compound; system; method; remark; d(Co–F) [Å]
[CoF6]³⁻ trianion in the aqueous phase; octahedral, S = 0; B3LYP-D4/C-PCM with no outer waters; a species may have a lower form; 1.886